We ran r2SCAN on La3Co2Sn4 (space group C2/m) and found that its largest spin moment within a sphere is 1.71 μB.

When triclinic C16H10CdN6S2 (space group P-1, #2) is calculated with r2SCAN + SOC, the valence spin splitting is 0.00 meV, the valence spin splitting coefficient α is 0.00 eV Å, the conduction spin splitting is 0.00 meV and the conduction spin splitting coefficient α is 0.00 eV Å.

We ran r2SCAN+rVV10 on SrSn3I8 (space group R-3m) and found that its hole mass (in the ab plane) is 1.0 m_e and its hole mass (along c) is 1.0 m_e.

We ran GW (G0W0@HSE06) on monoclinic MgIrO4 (space group P2_1/c, #14) and found that its theoretical least direct gap is 1.00 eV, its quasiparticle weight at valence top is 0.70 and its quasiparticle weight at conduction bottom is 0.72.